Q: What does r2SCAN + SOC give for p-type transport in O₆ScTeY (#163) (remark: The holes are so heavy that they may hop rather than move in bands, which the calculation assumes)?
A: The highest power factor over relaxation time (300 K) is 20 ×10¹⁰ W/(m K² s), the highest power factor over relaxation time (600 K) is 25 ×10¹⁰ W/(m K² s) and the highest power factor over relaxation time (900 K) is 25 ×10¹⁰ W/(m K² s).

Q: What does HSE06 + SOC give for electrons as charge carriers in TlLuTe₂ (thallium lutetium telluride) (#166)?
A: The highest power factor over relaxation time (300 K) is 26 ×10¹⁰ W/(m K² s), the highest power factor over relaxation time (600 K) is 59 ×10¹⁰ W/(m K² s) and the highest power factor over relaxation time (900 K) is 90 ×10¹⁰ W/(m K² s).

Q: What does HSE06 + SOC give for p-type transport in BaCu₂F₂S₂Sr (#99)?
A: The highest power factor over relaxation time (300 K) is 17 ×10¹⁰ W/(m K² s), the highest power factor over relaxation time (600 K) is 30 ×10¹⁰ W/(m K² s) and the highest power factor over relaxation time (900 K) is 40 ×10¹⁰ W/(m K² s).

Q: What does r2SCAN + SOC give for electrons as charge carriers in CaSnF₆ (calcium tin fluoride) (#225)?
A: The highest power factor over relaxation time (300 K) is 3.5 ×10¹⁰ W/(m K² s), the highest power factor over relaxation time (600 K) is 9.4 ×10¹⁰ W/(m K² s) and the highest power factor over relaxation time (900 K) is 16 ×10¹⁰ W/(m K² s).

Task: estimate the HSE06 + SOC result for p-type transport in Sr-Ca-Zn-Bi compound SrCaZnBi₂ (#36).
Answer: highest power factor over relaxation time (300 K) 1.7 ×10¹⁰ W/(m K² s), highest power factor over relaxation time (600 K) 5.8 ×10¹⁰ W/(m K² s) and highest power factor over relaxation time (900 K) 11 ×10¹⁰ W/(m K² s)

Task: estimate the HSE06 + SOC result for electrons as charge carriers in Li₃RhH₄ (lithium rhodium hydride) (#63).
Answer: highest power factor over relaxation time (300 K) 12 ×10¹⁰ W/(m K² s), highest power factor over relaxation time (600 K) 41 ×10¹⁰ W/(m K² s) and highest power factor over relaxation time (900 K) 75 ×10¹⁰ W/(m K² s)

Task: estimate the r2SCAN + SOC result for electrons in Ge3Te2Se (C2/m) (remark: The undoped crystal's own electrons and holes change the coefficient by 10 μV/K or more up to 10¹⁸ per cm³ at 300 K, up to 10¹⁹ at 600 K and up to 10²⁰ at 900 K, and the second set's often at heavier doping and lower temperature too. Those values, of which some even have their sign reversed, hang on the gap, and on giving electrons and holes the same relaxation time. r2SCAN usually makes a gap too narrow. HSE06 gives these bands a gap of 0.31 eV).
Answer: highest power factor over relaxation time (300 K) 49 ×10¹⁰ W/(m K² s), highest power factor over relaxation time (600 K) 150 ×10¹⁰ W/(m K² s) and highest power factor over relaxation time (900 K) 250 ×10¹⁰ W/(m K² s)

Q: What does r2SCAN + SOC give for p-type transport in InPS₄ (#82)?
A: The highest power factor over relaxation time (with a coefficient of at least 100 microvolt per K, 300 K) is 8.2 ×10¹⁰ W/(m K² s).

Task: estimate the r2SCAN + SOC result for holes in GaAl7N8 (Cm).
Answer: highest power factor over relaxation time (with a coefficient of at least 100 microvolt per K, 300 K) 7.0 ×10¹⁰ W/(m K² s)

Task: estimate the r2SCAN + SOC result for p-type transport in Ba₄InTaO₈ (barium indium tantalum oxide) (#65).
Answer: highest power factor over relaxation time (300 K) 17 ×10¹⁰ W/(m K² s), highest power factor over relaxation time (600 K) 28 ×10¹⁰ W/(m K² s) and highest power factor over relaxation time (900 K) 32 ×10¹⁰ W/(m K² s)

Task: estimate the r2SCAN + SOC result for electrons as charge carriers in PtSnSe₄ (platinum tin selenide) (#12) (remark: The undoped crystal's own electrons and holes change the coefficient by 10 μV/K or more up to 10¹⁸ per cm³ at 600 K and up to 10¹⁹ at 900 K, and the second set's often at heavier doping and lower temperature too. Those values hang on the gap, and on giving electrons and holes the same relaxation time. r2SCAN usually makes a gap too narrow. HSE06 gives these bands a gap of 0.99 eV).
Answer: highest power factor over relaxation time (with a coefficient of at least 100 microvolt per K, 300 K) 28 ×10¹⁰ W/(m K² s)

Task: estimate the HSE06 + SOC result for electrons in Rb3HSe2O8 (C2/c).
Answer: highest power factor over relaxation time (300 K) 3.0 ×10¹⁰ W/(m K² s), highest power factor over relaxation time (600 K) 8.2 ×10¹⁰ W/(m K² s) and highest power factor over relaxation time (900 K) 14 ×10¹⁰ W/(m K² s)

Task: estimate the r2SCAN + SOC result for p-type transport in La₃ReO₈ (lanthanum rhenium oxide) (#63).
Answer: highest power factor over relaxation time (300 K) 15 ×10¹⁰ W/(m K² s), highest power factor over relaxation time (600 K) 21 ×10¹⁰ W/(m K² s) and highest power factor over relaxation time (900 K) 20 ×10¹⁰ W/(m K² s)

Task: estimate the r2SCAN + SOC result for p-type transport in normal spinel Mg₂O₄Sn (#227).
Answer: highest power factor over relaxation time (300 K) 30 ×10¹⁰ W/(m K² s), highest power factor over relaxation time (600 K) 56 ×10¹⁰ W/(m K² s) and highest power factor over relaxation time (900 K) 69 ×10¹⁰ W/(m K² s)

Q: What does r2SCAN + SOC give for electrons as charge carriers in CuF₆Sb (#225) (remark: The undoped crystal's own electrons and holes change the coefficient by 10 μV/K or more up to 10²⁰ per cm³ at 300 K, up to 10²⁰ at 600 K and up to 10²⁰ at 900 K, and the second set's often at heavier doping and lower temperature too. Those values hang on the overlap, and on giving electrons and holes the same relaxation time. r2SCAN can close a real gap. HSE06 gives these bands a gap of 0.42 eV)?
A: The highest power factor over relaxation time (300 K) is 2.7 ×10¹⁰ W/(m K² s), the highest power factor over relaxation time (600 K) is 6.1 ×10¹⁰ W/(m K² s) and the highest power factor over relaxation time (900 K) is 10 ×10¹⁰ W/(m K² s).

Task: estimate the r2SCAN + SOC result for electrons in stannite CuZn2InS4 (I-42m).
Answer: highest power factor over relaxation time (300 K) 1.6 ×10¹⁰ W/(m K² s), highest power factor over relaxation time (600 K) 4.4 ×10¹⁰ W/(m K² s) and highest power factor over relaxation time (900 K) 7.8 ×10¹⁰ W/(m K² s)

Task: estimate the r2SCAN + SOC result for electrons in Cd2OSe (I-42d) (remark: The undoped crystal's own electrons and holes change the coefficient by 10 μV/K or more up to 10¹⁸ per cm³ at 600 K and up to 10¹⁹ at 900 K, and the second set's often at heavier doping and lower temperature too. Those values hang on the gap, and on giving electrons and holes the same relaxation time. r2SCAN usually makes a gap too narrow. HSE06 gives these bands a gap of 0.81 eV).
Answer: highest power factor over relaxation time (with a coefficient of at least 100 microvolt per K, 900 K) 5.1 ×10¹⁰ W/(m K² s)

Q: What does HSE06 + SOC give for electrons as charge carriers in Sr₂CaSe₃ (strontium calcium selenide) (#164)?
A: The highest power factor over relaxation time (300 K) is 10 ×10¹⁰ W/(m K² s), the highest power factor over relaxation time (600 K) is 28 ×10¹⁰ W/(m K² s) and the highest power factor over relaxation time (900 K) is 51 ×10¹⁰ W/(m K² s).

Q: What does r2SCAN + SOC give for electrons in CsAs4F13 (I-4)?
A: The highest power factor over relaxation time (300 K) is 8.5 ×10¹⁰ W/(m K² s), the highest power factor over relaxation time (600 K) is 12 ×10¹⁰ W/(m K² s) and the highest power factor over relaxation time (900 K) is 11 ×10¹⁰ W/(m K² s).

Task: estimate the r2SCAN + SOC result for electrons as charge carriers in Ba₄Nb₂O₉ (barium niobium oxide) (#164).
Answer: highest power factor over relaxation time (300 K) 32 ×10¹⁰ W/(m K² s), highest power factor over relaxation time (600 K) 60 ×10¹⁰ W/(m K² s) and highest power factor over relaxation time (900 K) 76 ×10¹⁰ W/(m K² s)

Q: What does r2SCAN + SOC give for electrons as charge carriers in Nb₂Ir₂InSb (niobium iridium indium antimonide) (#122) (remark: The undoped crystal's own electrons and holes change the coefficient by 10 μV/K or more up to 10¹⁸ per cm³ at 600 K and up to 10¹⁹ at 900 K, and the second set's often at heavier doping and lower temperature too. Those values hang on the gap, and on giving electrons and holes the same relaxation time. HSE06 gives these bands a gap of 1.00 eV)?
A: The highest power factor over relaxation time (300 K) is 7.2 ×10¹⁰ W/(m K² s), the highest power factor over relaxation time (600 K) is 19 ×10¹⁰ W/(m K² s) and the highest power factor over relaxation time (900 K) is 29 ×10¹⁰ W/(m K² s).

Q: What does r2SCAN + SOC give for electrons as charge carriers in Cd₂P₄SiSn (#82)?
A: The highest power factor over relaxation time (with a coefficient of at least 100 microvolt per K, 300 K) is 5.3 ×10¹⁰ W/(m K² s) and the highest power factor over relaxation time (with a coefficient of at least 100 microvolt per K, 600 K) is 33 ×10¹⁰ W/(m K² s).

Task: estimate the r2SCAN + SOC result for electrons as charge carriers in BaCa₂PdO₅ (barium calcium palladium oxide) (#71) (remark: The undoped crystal's own electrons and holes change the coefficient by 10 μV/K or more up to 10²⁰ per cm³ at 300 K, up to 10²⁰ at 600 K and up to 10²⁰ at 900 K, and the second set's often at heavier doping and lower temperature too. Those values hang on the overlap, and on giving electrons and holes the same relaxation time. r2SCAN can close a real gap. HSE06 gives these bands a gap of 1.29 eV).
Answer: highest power factor over relaxation time (300 K) 30 ×10¹⁰ W/(m K² s), highest power factor over relaxation time (600 K) 57 ×10¹⁰ W/(m K² s) and highest power factor over relaxation time (900 K) 67 ×10¹⁰ W/(m K² s)

Q: What does r2SCAN + SOC give for electrons as charge carriers in B₆H₆K₂ (#225)?
A: The highest power factor over relaxation time (300 K) is 15 ×10¹⁰ W/(m K² s), the highest power factor over relaxation time (600 K) is 49 ×10¹⁰ W/(m K² s) and the highest power factor over relaxation time (900 K) is 77 ×10¹⁰ W/(m K² s).